Calculated properties

[r²SCAN+rVV10] one Hf atom on free-standing monolayer h-BN with a 21.8° tilt boundary of pentagons and heptagons, with B-B bonds, where it lands from above, in a periodic sheet of 96 atoms (remark: the cell has a second, opposite boundary): energy of the highest occupied state referenced to the atom-side vacuum level = -3.77 eV, lowest unoccupied eigenvalue aligned to the electrostatic vacuum potential on the atom's side = -2.84 eV
[HSE06+rVV10 on r²SCAN+rVV10 geometries] one Bi atom on free-standing monolayer 1H-WS2 with a vacancy of one W and all its six S neighbours, where it lands, in a periodic sheet of 74 atoms: energy of the highest occupied state referenced to the atom-side vacuum level = -5.80 eV, lowest unoccupied eigenvalue aligned to the electrostatic vacuum potential on the atom's side = -5.34 eV
[r²SCAN+rVV10] single Ru atom on S-deficient freestanding monolayer 1H-MoS2, two neighbouring S atoms removed from the top surface, adsorption from the upper side, 79 sheet atoms per supercell: energy of the highest occupied state referenced to the atom-side vacuum level = -5.48 eV, lowest unoccupied eigenvalue aligned to the electrostatic vacuum potential on the atom's side = -4.76 eV
[r²SCAN+rVV10] single Mo atom on freestanding monolayer 1H-WSe2 with one W and its six coordinating Se atoms removed, landing site, 74 atoms in the sheet supercell: energy of the highest occupied state referenced to the atom-side vacuum level = -5.22 eV, lowest unoccupied eigenvalue aligned to the electrostatic vacuum potential on the atom's side = -4.74 eV